Computed values

β-Si3N4 (space group No. 176), manganese replacing silicon, charge state -2, total spin 5/2, point group approx. Cs by HSE06 -> total net spin on manganese atoms 4.47 electrons, total net spin on nitrogen atoms 0.39 electrons, total net spin on silicon atoms 0.14 electrons